We ran r2SCAN on HSE06 geometries on a substitutional Ag impurity (Ag_C) in C (Fd-3m, no. 227) (charge +2, spin 1/2, about C3v symmetry, nucleus: C with 4 C at 1.52 to 1.54 Å, 3.64 Å from the atom with the most spin, mean of 3 alike) (remark: in a test radical the isotropic part was over 25% off the all-electron value) and found that its isotropic HFCC for ¹³C is 10.0 MHz and its b(¹³C) (where A∥ = a + 2b) is 1.83 MHz.
We ran PBEsol on HSE06 geometries on a Be–P defect pair (Be_Si–P_Si) in 4H-SiC (P6_3mc, no. 186) (4H polytype, charge 0, spin 1/2, on the hexagonal site of Si and the quasi-cubic site of Si, about C1 symmetry, nucleus: C with 3 Si at 1.86 Å, with the most spin) and found that its isotropic HFCC for ¹³C is 46.0 MHz, its b(¹³C) (where A∥ = a + 2b) is 38.9 MHz and its atomic spin population (Voronoi partitioning) is 0.426 electrons.
When a C–Ti defect pair (C_O–Ti_Zr) in baddeleyite (ZrO2) (charge +1, spin 1/2, on the O site with 3 Zr at a mean 2.09 Å, about C1 symmetry, nucleus: C with 1 O at 1.37 Å, 1 Ti at 1.97 Å and 2 Zr at 2.39 to 2.69 Å, part of the defect and with the most spin) is calculated with r2SCAN on HSE06 geometries (remark: this charge is never the stable one; in a test radical the isotropic part was over 25% off the all-electron value), the isotropic HFCC for ¹³C is 115 MHz and the b(¹³C) (where A∥ = a + 2b) is 54.5 MHz.
When a C–Ta defect pair (C_O–Ta_Hf) in HfO2 (Pca2_1, no. 29) (charge 0, spin 1/2, on the O site with 3 Hf at a mean 2.10 Å, about C1 symmetry, nucleus: C with 1 Ta at 1.96 Å and 2 Hf at 2.23 to 2.24 Å, part of the defect and with the most spin) is calculated with HSE (remark: this charge is never the stable one; the electron may be partly the host's own), the isotropic HFCC for ¹³C is 33.3 MHz, the b(¹³C) (where A∥ = a + 2b) is 53.6 MHz, the atomic spin population (Voronoi partitioning) is 0.674 electrons, the Ns↑ − Ns↓ in the atom's PAW sphere is 0.016 electrons and the Np↑ − Np↓ in the atom's PAW sphere is 0.311 electrons.
We ran r2SCAN on HSE06 geometries on C on B's site next to a vacancy of B in h-BN (P63/mmc) (at the measured lattice, charge -1, spin 1/2, about Cs symmetry, nucleus: C with 3 N at 1.27 to 1.42 Å, part of the defect, 3.0 Å from the atom with the most spin) (remark: in a test radical the isotropic part was over 25% off the all-electron value) and found that its isotropic HFCC for ¹³C is -1.01 MHz and its b(¹³C) (where A∥ = a + 2b) is 0.55 MHz.
We ran PBEsol on HSE06 geometries on a C–O defect pair (C_N–O_N) in sinoite (Si2N2O) (charge +1, spin 1/2, about C1 symmetry, nucleus: C with 3 Si at 1.79 to 1.82 Å, part of the defect and with the most spin) and found that its isotropic HFCC for ¹³C is 48.9 MHz, its b(¹³C) (where A∥ = a + 2b) is 61.5 MHz and its atomic spin population (Voronoi partitioning) is 0.727 electrons.